First-principles data

Experiment gives ZnSiN2 (Pna21) a refractive index of 2.205 (film, at 676.4 nm, along c, TE max guided mode, assumed to be n_z). Within r2SCAN+D3(BJ), wurtzite-derived ZnSiN<sub>2</sub> ((001)-plane biaxial strain: +0.5%) is found to have a lowest zone-center optical phonon frequency (negative if imaginary) of 145.2 1/cm, an average high-frequency dielectric constant of 4.786 and a mean long-wavelength refractive index of 2.188.
Within GGA-PBEsol, Al1 Ni1 P1 in #129 is found to have a lowest zone-center optical phonon frequency (negative if imaginary) of 101.1 1/cm.